## TaNb₂C₂ (tantalum niobium carbide) (R3̄m, rhombohedral), (112̄0) surface, film thickness 9.4 Å
PET-OMat-S (machine-learned potential) results
surface energy γ: 2.97 J m⁻²

## Ni-Fe compound Ni₃Fe (P4/mmm, tetragonal), (110) surface, film thickness 7.0 Å
HSE results
remark: doubtful: it includes the strain energy of another functional's geometry
surface energy γ: 1.68 J m⁻²

## HfPdSi (P-62m), (10-10) surface, 18.9 Å film
GGA-PBEsol results
surface energy γ: 2.17 J m⁻²

## magnesium nitride (Mg₃N₂) (P6₃/mmc, hexagonal), (101̄0) surface, film thickness 12.0 Å
SevenNet-0 (machine-learned potential) results
surface energy γ: 1.11 J m⁻²

## AgCrTe2 (R-3m), (11-20) surface, 7.9 Å film
r²SCAN results
surface energy γ: 0.43 J m⁻²

## platinum (Pt) (Fm3̄m, cubic), (311) surface, film thickness 3.5 Å
r2SCAN+SOC results
remark: doubtful: it includes the strain energy of another functional's geometry
surface energy γ: 1.97 J m⁻²
lab value: Pt (Fm-3m): mean surface energy = 2.28 J/m² (at the melting point)

## RbMo₃Se₃ (rubidium molybdenum selenide) (P6₃/m, hexagonal), (101̄0) surface, film thickness 8.0 Å
r2SCAN+D3(BJ) results
surface energy γ: 0.33 J m⁻²

## Sr₂ZnPAs (Cmc2₁, orthorhombic), (100) surface, film thickness 6.3 Å
PET-OMat-S (machine-learned potential) results
surface energy γ: 0.80 J m⁻²

## Ta-Co-Ni compound TaCoNi₂ (I4̄m2, tetragonal), (100) surface, film thickness 9.1 Å
LDA results
remark: doubtful: it includes the strain energy of another functional's geometry
surface energy γ: 3.22 J m⁻²

## iridium monosilicide (IrSi) (P2₁/c, monoclinic), (100) surface, film thickness 16.8 Å
r²SCAN results
surface energy γ: 1.76 J m⁻²

## Sc₃GaO (scandium gallium oxide) (P6₃/mmc, hexagonal), (101̄0) surface, film thickness 15.8 Å
GGA-PBEsol results
surface energy γ: 1.39 J m⁻²

## KNaCdSnS₄ (I4̄, tetragonal), (100) surface, film thickness 17.4 Å
HSE results
surface energy γ: 0.31 J m⁻²

## Ag-Cu compound Ag₂Cu₇ (Immm, orthorhombic), (001) surface, film thickness 12.5 Å
PET-OMat-S (machine-learned potential) results
surface energy γ: 0.91 J m⁻²

## V-Pd-Au compound VPd₂Au (R3m, rhombohedral), (112̄0) surface, film thickness 8.3 Å
r²SCAN results
surface energy γ: 1.62 J m⁻²

## Co-Ag-Cu compound Co₂AgCu (R3m, rhombohedral), (112̄0) surface, film thickness 7.8 Å
PET-OMat-S (machine-learned potential) results
surface energy γ: 1.38 J m⁻²

## Ta-Nb-Co compound TaNbCo₂ (P2₁/m, monoclinic), (010) surface, film thickness 3.9 Å
GGA-PBEsol results
surface energy γ: 2.73 J m⁻²